Simulation summary

| Crystal | System | Theory | Remark | Result |
|---|---|---|---|---|
| reaction Al(N(CH3)2)(iPr-amd)* → Al(N(CH3)2)* + iPr-amd* on Al/Co-terminated CoAl(110) | iPr-amd: N,N'-diisopropylacetamidinate | rev-vdW-DF2 | the program warned about an electronic state | Al–N distance in the transition state, breaking bond 2.61 Å; TS imaginary mode frequency with a frozen slab (absolute value) 120 1/cm; net Bader charge of the adsorbate at the transition state 0.14 e; ZPE correction to Ea,fwd -0.08 eV |
| CH3C(O)O/Ir(211) adsorption system | - | RPBE//rev-vdW-DF2 | the same calculation in rev-vdW-DF2 missed its lab check | formation energy w.r.t. CH4(g) + H2O(g) + H2(g) 1.66 eV |
| wurtzite Al0.83Sc0.17N doped with 4.17% Gd on the cation sites | stress-free, one quasi-random Al38Sc8Gd2N48 cell, single domain | r²SCAN | not checked against measurements | e33 piezoelectric coefficient 1.84 C m⁻²; e31 piezoelectric coefficient -0.65 C m⁻²; e15 piezoelectric coefficient -0.31 C m⁻²; e31,f -1.45 C m⁻² |
| splitting of chemisorbed CH3CH into adsorbed CH3C and a hydrogen adatom on Si-terminated WSi2(112) with the tetragonal structure | - | harmonic transition-state theory on rev-vdW-DF2 | this method missed its lab check on barriers | log10 of the reverse rate coefficient in s⁻¹ per surface site at 300 °C, for unit coverages of the reacting species 3.8 |